DFT results

WC gives L12 AgPt$_3$ (-1% uniaxial strain along [110]) (remark: doubtful) a mean density of states in a window of roughly ±0.2 eV centred on E$_F$ of 0.941 states/eV per atom. PET-OMat-S (machine-learned potential) predicts that triclinic PbZnCu$_2$S$_2$Se$_2$ (space group No. 1) has a bulk modulus B of 58 GPa. GW (G₀W₀@PBEsol) predicts that C6H2B2Cl2Se4 (space group P-1) (at 2 GPa) has a computed VBM–CBM gap of 4.28 eV. revTPSS predicts that tetragonal CoRhSr$_2$Si$_2$ (space group No. 115) (+3.6% biaxial strain in the (001) plane) has a computed VBM–CBM gap of 0.00 eV. DFT-PBEsol predicts that monoclinic Sn$_8$PdAgNi$_4$ (space group No. 12) (-1% biaxial strain in the (001) plane) has a mean density of states in a window of roughly ±0.4 eV centred on E$_F$ of 0.356 states/eV per atom, an elastic strain energy of 2.168 meV per atom and a ⟨σ$_∥$⟩ (tension positive) of -1.780 GPa. DFT-PBEsol predicts that A15 NiV$_3$ (on the lattice of V3Ir) has a nearest-neighbor distance averaged over all atoms of 2.439 Å and an avg. NN distance at the Ni site (12 neighbors) of 2.649 Å. DFT (LDA) gives cubic Pd$_2$La (space group No. 227) a mean density of states in a window of roughly ±0.2 eV centred on E$_F$ of 0.503 states/eV per atom. vdW-DF-C09 gives Ti5CrMn6 (space group Immm) (at 10 GPa) a volume per atom of 11.9 Å³ per atom. DFT-PBEsol gives cubic PbPt$_7$ (space group No. 225) (+1% biaxial strain in the (110) plane) (remark: doubtful: the average over energy may be far from the value at the Fermi level itself, and can even change the other way) a mean density of states in a window of roughly ±0.2 eV centred on E$_F$ of 1.148 states/eV per atom. PBEsol+DMFT gives CoNi4Fe3 (space group Cmm2) a largest screened d-shell local moment in the paramagnetic phase of 2.057 μB and a largest instantaneous d-shell moment m$_{inst}$ of 2.488 μB. DFT-PBEsol gives Ti5W3CN3 (space group Imm2) a mean density of states in a window of roughly ±0.4 eV centred on E$_F$ of 0.608 states/eV per atom. DFT-PBEsol gives tetragonal ZrHf$_3$O$_8$ (space group No. 121) (+1% biaxial strain in the (001) plane) an elastic strain energy of 3.961 meV per atom and a ⟨σ$_∥$⟩ (tension positive) of 5.691 GPa.